1. SbBrF₂ (space group P2₁): r²SCAN+D4 density 4.71 g/cm^3
2. MgRuRhBi intermetallic (space group F4̄3m): r²SCAN density 10.95 g/cm^3, cohesive energy (E_coh) 4.03 eV atom⁻¹, DOS at the Fermi level 0.28 per eV per atom
3. cerium rhodium silicide (CeRh₃Si₂) (space group Imma): r²SCAN density 8.64 g/cm^3, decomposition energy ΔEd (compound minus competing phases) -41 meV per atom, cohesive energy (E_coh) 6.04 eV atom⁻¹, DOS at the Fermi level 0.37 per eV per atom
4. Cs₄Cd₂I₃Br₅ (space group P1): r²SCAN+rVV10 density 4.22 g/cm^3, decomposition energy ΔEd (compound minus competing phases) 29 meV per atom, cohesive energy (E_coh) 2.78 eV atom⁻¹
5. vanadium rhenium fluoride (VReF₆) (space group R3̄): r²SCAN+U density 5.33 g/cm^3
6. Li2Au2Si (space group Fdd2): r²SCAN density 7.68 g/cm^3, cohesive energy (E_coh) 3.30 eV atom⁻¹, DOS at the Fermi level 0.17 per eV per atom
7. gadolinium nickel antimonide (GdNiSb) (space group P6₃/mmc): GGA-PBE density 8.58 g/cm^3, decomposition energy ΔEd (compound minus competing phases) 61 meV per atom, cohesive energy (E_coh) 4.54 eV atom⁻¹, DOS at the Fermi level 0.34 per eV per atom
8. LiGaSi2O6 (space group Cc): r²SCAN density 2.09 g/cm^3, cohesive energy (E_coh) 5.73 eV atom⁻¹
9. Mg3Re2B10 (space group Cmmm): GGA-PBE density 6.87 g/cm^3, cohesive energy (E_coh) 5.67 eV atom⁻¹, DOS at the Fermi level 0.24 per eV per atom
10. Ta₄Nb₂FeNi₂ intermetallic (space group I4/mcm): r²SCAN density 12.93 g/cm^3, decomposition energy ΔEd (compound minus competing phases) 33 meV per atom, cohesive energy (E_coh) 6.66 eV atom⁻¹, DOS at the Fermi level 0.89 per eV per atom
11. nickel aluminum silicide (Ni₃Al₃Si₄) (space group Im3̄m): GGA-PBE density 4.48 g/cm^3, decomposition energy ΔEd (compound minus competing phases) 39 meV per atom, cohesive energy (E_coh) 4.65 eV atom⁻¹, DOS at the Fermi level 0.22 per eV per atom
12. RbY₂SbS₅ (space group Fmmm): r²SCAN+rVV10 density 3.72 g/cm^3, cohesive energy (E_coh) 4.77 eV atom⁻¹
13. magnesium hafnium oxide (MgHfO₃) (space group R3c): vdW-DF-cx density 7.30 g/cm^3, decomposition energy ΔEd (compound minus competing phases) 40 meV per atom
14. potassium zinc phosphide (KZnP) (space group P6₃/mmc): GGA-PBE density 3.01 g/cm^3, cohesive energy (E_coh) 2.30 eV atom⁻¹
15. Ca2MnO2(OH)3 (space group P-1): r²SCAN+U+rVV10 density 2.99 g/cm^3, decomposition energy ΔEd (compound minus competing phases) 56 meV per atom
16. sodium scandium bromide (Na₃ScBr₆) (space group P3̄1c): r²SCAN density 3.29 g/cm^3, decomposition energy ΔEd (compound minus competing phases) 6 meV per atom, cohesive energy (E_coh) 3.39 eV atom⁻¹
17. yttrium rhenium iridium boride (Y₂ReIr₃B₄) (space group C2): GGA-PBE density 10.99 g/cm^3, decomposition energy ΔEd (compound minus competing phases) 34 meV per atom, cohesive energy (E_coh) 6.96 eV atom⁻¹, DOS at the Fermi level 0.24 per eV per atom
18. PtSbAs (space group P2₁3): GGA-PBE density 10.36 g/cm^3, decomposition energy ΔEd (compound minus competing phases) 17 meV per atom, cohesive energy (E_coh) 4.21 eV atom⁻¹, DOS at the Fermi level 0.03 per eV per atom
19. LiAuB₂S₅ (space group C222₁): r²SCAN density 3.30 g/cm^3, decomposition energy ΔEd (compound minus competing phases) 32 meV per atom, cohesive energy (E_coh) 4.13 eV atom⁻¹
20. Cu4S5 (space group P63/mmc): r²SCAN density 4.49 g/cm^3, decomposition energy ΔEd (compound minus competing phases) 31 meV per atom, cohesive energy (E_coh) 3.60 eV atom⁻¹, DOS at the Fermi level 0.35 per eV per atom
21. Sr₂Co(BO₃)₂ (space group C2/m): r²SCAN+U density 4.65 g/cm^3, decomposition energy ΔEd (compound minus competing phases) -11 meV per atom
22. calcium magnesium silicide (CaMgSi) (space group Pnma): GGA-PBE density 2.23 g/cm^3, decomposition energy ΔEd (compound minus competing phases) -82 meV per atom, cohesive energy (E_coh) 3.10 eV atom⁻¹, DOS at the Fermi level 0.04 per eV per atom
23. LiInS2 (space group Pna21): r²SCAN density 3.37 g/cm^3, cohesive energy (E_coh) 3.61 eV atom⁻¹; vs measured: density = 3.54 g/cm³ (orthorhombic)
24. CoMnO3 (space group R3c): r²SCAN+U density 5.62 g/cm^3, decomposition energy ΔEd (compound minus competing phases) 76 meV per atom
25. Heusler Ru₂TaAl: r²SCAN density 11.73 g/cm^3, cohesive energy (E_coh) 6.87 eV atom⁻¹
26. chromium niobium vanadium oxide (CrNbVO₆) (space group C2): r²SCAN+rVV10 density 5.29 g/cm^3, decomposition energy ΔEd (compound minus competing phases) 101 meV per atom, cohesive energy (E_coh) 6.25 eV atom⁻¹
27. sodium thallium oxide (NaTlO₂) (space group I4₁/amd): r²SCAN density 8.02 g/cm^3, decomposition energy ΔEd (compound minus competing phases) 13 meV per atom, cohesive energy (E_coh) 3.41 eV atom⁻¹
28. MgBeSi₂C₃ (space group P6₃/mmc): GGA-PBE density 3.03 g/cm^3, cohesive energy (E_coh) 5.46 eV atom⁻¹
29. Sb₄Te₃ (space group R3̄m): r²SCAN+rVV10 density 6.41 g/cm^3, decomposition energy ΔEd (compound minus competing phases) 1 meV per atom, cohesive energy (E_coh) 2.76 eV atom⁻¹, DOS at the Fermi level 0.04 per eV per atom
30. NiPSe3 (space group C2/m): r²SCAN+rVV10 density 5.05 g/cm^3, decomposition energy ΔEd (compound minus competing phases) -41 meV per atom, cohesive energy (E_coh) 3.59 eV atom⁻¹
31. VWCN (space group Pmm2): r²SCAN density 11.35 g/cm^3, decomposition energy ΔEd (compound minus competing phases) 104 meV per atom, cohesive energy (E_coh) 6.92 eV atom⁻¹, DOS at the Fermi level 0.13 per eV per atom
32. alpha-Bi₂O₃ (space group P2₁/c): r²SCAN+U density 9.27 g/cm^3; vs measured: density = 9.37 g/cm³ (bismite)